First-principles data

At the PBE level, Ge3 N8 Si3 (Pm) (biaxially strained by -1.5% in the (100) plane) shows an electron effective mass of 0.39 m_e.
At the PBEsol level, I1 Mg1 P1 Zn1 (P3m1) (4 GPa) shows an electron effective mass of 0.19 m_e.
According to PBE+D3(BJ), AuInCl4 (C2/m) has an electron effective mass of 0.47 m_e.
According to PBE, Cl6 Cs1 K1 Sn1 (F-43m) (-2.4% uniaxial deformation along [001], cell otherwise fixed) has an electron effective mass of 0.58 m_e.